Mo2PN4 (R-3m) was studied in r²SCAN+rVV10 (remark: the magnetic order is undecided), where its magnetic moment equals 0.00 Bohr magnetons per atom. Within DFT (r2SCAN), mullite-type Fe4Bi2O9 is found to have a shear modulus of elasticity of 45 GPa and a Young modulus of 115 GPa. The (11-1) surface of Tm4B3C4 (P-1) was studied in DFT (r2SCAN), where its work function equals 3.07 eV. Within DFT (r2SCAN), ScTi3Mn8 (C2/m) (remark: the magnetic order is undecided) is found to have a largest atomic magnetic moment of 3.09 μB, a magnetic polarization J of 0.49 T and a spin polarization ratio at the Fermi energy (absolute value) of 5 %. Cu3SiO5 (I-42m, No. 121) was studied in DFT (r2SCAN), where its V/N equals 11.7 Å³ per atom. C4H2O2N4Se9 (C2, No. 5) was studied in HSE06+D3, where its calculated energy gap equals 2.43 eV. Within DFT (r2SCAN), PtSrSe2 (P21/c, No. 14) is found to have a V/N of 25.8 Å³ per atom. Within r²SCAN+rVV10, Bi3SbTe6 (R-3m, No. 166) is found to have a magnetic moment of 0.00 Bohr magnetons per atom. Ti2Si5 (Fddd, No. 70) was studied in DFT (r2SCAN), where its magnetic moment equals 0.00 Bohr magnetons per atom. manganese monotelluride (F-43m, No. 216) was studied in the relaxation of a second structure type (r²SCAN+rVV10), where its Eg(rock salt) − Eg(starting phase) at the DFT level equals -1.39 eV and its ΔV/V0 (original phase → B1) equals -21.2 %. TiRu2P3 (Pnma) was studied in r²SCAN+rVV10, where its density equals 6.64 g/cm^3, its ΔE vs. competing phases equals 79 meV/atom, its cohesive energy of the solid equals 5.66 eV atom⁻¹ and its DOS(EF) equals 0.30 per eV per atom. Hf2B (I4/mcm) was studied in DFT (r2SCAN), where its magnetic moment equals 0.00 Bohr magnetons per atom. Pd5TiSe (P4/mmm, No. 123) was studied in DFT (r2SCAN), where its E_form equals -0.46 eV atom⁻¹. Mn2NbSi (Fm-3m) was studied in DFT (r2SCAN), where its V/N equals 14.0 Å³ per atom. Within r²SCAN+U+rVV10, CoWO7Se (P21, No. 4) is found to have a calculated energy gap of 1.92 eV. Within DFT (r2SCAN), Ga6B (Pma2, No. 28) is found to have a density of 5.83 g/cm^3, a ΔE vs. competing phases of 95 meV/atom, a cohesive energy of the solid of 3.22 eV atom⁻¹ and a DOS(EF) of 0.17 per eV per atom. Li2Y2Ge2Mo9O24 (R3m) was studied in DFT (r2SCAN), where its density equals 5.43 g/cm^3, its ΔE vs. competing phases equals 27 meV/atom and its cohesive energy of the solid equals 5.83 eV atom⁻¹. Within DFT (r2SCAN), Bi3Ni2 (R-3c, No. 167) is found to have a density of 11.15 g/cm^3, a ΔE vs. competing phases of 38 meV/atom, a cohesive energy of the solid of 3.18 eV atom⁻¹ and a DOS(EF) of 0.54 per eV per atom. Within DFT (r2SCAN), Y3RuO7 (C2221) is found to have a calculated energy gap of 1.09 eV. NiVY (P-4m2, No. 115) was studied in DFT (r2SCAN), where its largest atomic magnetic moment equals 1.47 μB, its magnetic polarization J equals 0.00 T, its spin polarization ratio at the Fermi energy (absolute value) equals 0.00 % and its min(E_non-FM) − EFM equals -56 meV per magnetic atom. Within DFT (r2SCAN), Sn2RuSc (Immm, No. 71) is found to have a magnetic moment of 0.00 Bohr magnetons per atom. Within DFT (r2SCAN), Fe6Al9Ge (P4/nmm) is found to have a largest atomic magnetic moment of 1.11 μB, a magnetic polarization J of 0.00 T and a spin polarization ratio at the Fermi energy (absolute value) of 0.00 %. CoFe3In4O12 (P21/m) was studied in r²SCAN+U, where its bulk modulus B equals 187 GPa. FeLuSi (Pnma, No. 62) was studied in DFT (r2SCAN), where its density equals 8.56 g/cm^3, its cohesive energy of the solid equals 5.10 eV atom⁻¹ and its DOS(EF) equals 0.421 per eV per atom. Within DFT (r2SCAN), Ca2BaO3 (P-3m1, No. 164) is found to have a calculated minimum direct band gap of 3.10 eV. Within DFT (r2SCAN), the (101) surface of Ni2Pd7Sb (P4/nmm) is found to have a surface energy per unit area of 1.57 J/m2. Within DFT (r2SCAN), YHfGe2N5 (C2/m) is found to have a V/N of 14.8 Å³ per atom. Within r²SCAN+U, ilmenite-type manganese metagermanate is found to have a calculated energy gap of 2.58 eV. Within r²SCAN+U, MnCoNd2O6 (C2/c, No. 15) (remark: 4f moments left out) is found to have a largest atomic magnetic moment of 2.75 μB and a magnetic polarization J of 0.61 T. Within DFT (r2SCAN), ζ-divanadium pentoxide (element: Li) is found to have a calculated energy gap Eg of the lithium-filled host of 0.00 eV. Within DFT (r2SCAN), Al2Os4TaHf (P4/mmm, No. 123) is found to have a magnetic moment of 0.00 Bohr magnetons per atom. AlCu3P2 (R-3m, No. 166) was studied in r²SCAN+rVV10, where its magnetic moment equals 0.00 Bohr magnetons per atom.